PbSnSe$_2$ (space group P$\bar{1}$, #2), neutral Pb antisite on the Sn site (site 1 of 2), 24-atom supercell, referenced to the pure elements / DFT (LDA) / formation energy -0.24 eV
ScPd7P2 (space group I4/mmm), neutral Pd vacancy (4-fold site), 30-atom cell, from the pure elements / DFT (r2SCAN) / formation energy 1.07 eV
Pd12Ag3Ge (space group P4/mmm), neutral Ge-on-Ag antisite (site 2 of 2), 32-atom cell, from the pure elements / MACE-MPA-0 (machine-learned potential) / formation energy -1.77 eV
MoPtNi$_2$ (space group I4/mmm, #139), neutral Pt vacancy, 32-atom supercell, referenced to the pure elements / r2SCAN+rVV10 / formation energy 2.54 eV
MgCd2Zn3S6 (space group Cm), neutral Zn-on-Cd antisite (site 1 of 2), 36-atom cell, from the pure elements / DFT (PBEsol) / formation energy -0.41 eV
MgCu2SbS4 (space group I-42m), neutral Cu vacancy, 32-atom cell, from the pure elements / MACE-MPA-0 (machine-learned potential) / formation energy 0.55 eV
LaPt (space group Cmcm), neutral La vacancy, 24-atom cell, La-rich / DFT (PBEsol) / formation energy 3.50 eV
Mg$_3$Pd$_{12}$Ag (space group P4/mmm, #123), neutral interstitial H, 32-atom supercell, referenced to the pure elements / hybrid DFT (HSE06) (remark: doubtful: it includes the strain energy of another functional's geometry) / formation energy -0.46 eV
MgIrZn$_2$O$_6$ (space group R3, #146), neutral interstitial H, 40-atom supercell, referenced to the pure elements / r2SCAN+rVV10+SOC / formation energy -1.27 eV
Ag$_5$Cu$_6$Al (space group Cm, #8), neutral Ag vacancy (next to 5 Ag, 2 Al and 5 Cu), 36-atom supercell, referenced to the pure elements / DFT (r2SCAN) / formation energy 0.81 eV
Ga2AlB5N8 (space group Pm), neutral Li interstitial, 32-atom cell, from the pure elements / DFT (r2SCAN) / formation energy 3.22 eV
TaNb$_2$Si$_2$ (space group P4/mbm, #127), neutral Nb vacancy, 30-atom supercell, referenced to the pure elements / DFT (r2SCAN) / formation energy 2.60 eV
La2Ru2Zn (space group C2/m), neutral Zn interstitial, 30-atom cell, from the pure elements / DFT (PBEsol) / formation energy 1.21 eV
La$_2$PtPdP$_2$ (space group P$\bar{6}$m2, #187), neutral interstitial Ar, 24-atom supercell, referenced to the pure elements / DFT (PBEsol) / formation energy 5.25 eV
Ba$_3$Ti$_2$InO$_9$ (space group P$\bar{3}$m1, #164), neutral Ti interstitial, 30-atom supercell, referenced to the pure elements / DFT (r2SCAN) / formation energy -3.06 eV
HfPt3Se5Te3 (space group P3m1), neutral Pt vacancy (site 3 of 3), 36-atom cell, from the pure elements / r2SCAN+D3(BJ) / formation energy 2.80 eV
La$_4$YLuO$_9$ (space group Cm, #8), neutral O interstitial, 30-atom supercell, referenced to the pure elements / DFT (PBEsol) / formation energy 0.83 eV
InAl$_3$N$_4$ (space group P2$_1$, #4), neutral Al antisite on the In site, 32-atom supercell, referenced to the pure elements / MACE-MPA-0 (machine-learned potential) / formation energy -2.91 eV
Sc$_5$GaTe$_4$ (space group I4/m, #87), neutral Te vacancy, 30-atom supercell, referenced to the pure elements / DFT (r2SCAN) / formation energy 3.93 eV
CaScCuS$_2$Te (space group Cmcm, #63), neutral Ca vacancy, 36-atom supercell, referenced to the pure elements / hybrid DFT (HSE06) (remark: doubtful: it includes the strain energy of another functional's geometry) / formation energy 4.28 eV
SnSi$_7$C$_8$ (space group C2, #5), neutral C vacancy (site 3 of 4), 48-atom supercell, referenced to the pure elements / DFT (PBEsol) (remark: doubtful: the cell isn't fully relaxed) / formation energy 4.41 eV
Cd$_6$Se$_5$Te (space group Pmm2, #25), neutral interstitial F, 24-atom supercell, referenced to the pure elements / SevenNet-l3i5 (machine-learned potential) / formation energy -2.28 eV
Pb$_2$SeTe (space group P4/nmm, #129), neutral Te antisite on the Se site, 32-atom supercell, referenced to the pure elements / DFT (LDA) / formation energy 0.25 eV
Pd$_2$AgS$_3$ (space group P$\bar{3}$m1, #164), neutral S vacancy, 36-atom supercell, referenced to the pure elements / r2SCAN+rVV10 (remark: doubtful: it includes the strain energy of another functional's geometry) / formation energy 1.87 eV
CaLaSe2 (space group P4/mmm), neutral Ca-on-La antisite, 32-atom cell, from the pure elements / DFT (PBEsol) / formation energy -0.08 eV
Ti$_2$Ni$_2$Sn (space group P4$_2$/mnm, #136), neutral Ti vacancy (7-fold site), 40-atom supercell, referenced to the pure elements / optPBE-vdW (remark: doubtful: it includes the strain energy of another functional's geometry) / formation energy 2.60 eV
TiNb$_{15}$ (space group Pm$\bar{3}$m, #221), neutral Nb vacancy (site 3 of 4), 32-atom supercell, Ti-rich conditions / r2SCAN+SOC / formation energy 2.45 eV
Ni$_3$Au$_3$InSn$_5$ (space group P3m1, #156), neutral Au vacancy (site 2 of 3), 36-atom supercell, referenced to the pure elements / MACE-MPA-0 (machine-learned potential) / formation energy 1.19 eV
Ti$_2$IrO$_5$ (space group C2/m, #12), neutral Ti vacancy (site 2 of 2), 48-atom supercell, referenced to the pure elements / PET-OMat-S (machine-learned potential) / formation energy 2.09 eV
Bi$_2$SSe$_2$, neutral Se vacancy (3-fold site) in a sheet, 35-atom supercell, referenced to the pure elements / DFT (PBEsol) / formation energy 1.44 eV
NpOSe (space group P4/nmm), neutral O vacancy, 24-atom cell, from the pure elements / MACE-MPA-0 (machine-learned potential) / formation energy 4.74 eV
In2AlAsSb2 (space group P3m1), neutral Sb vacancy (site 3 of 4), 36-atom cell, from the pure elements / DFT (r2SCAN) (remark: doubtful) / formation energy 3.42 eV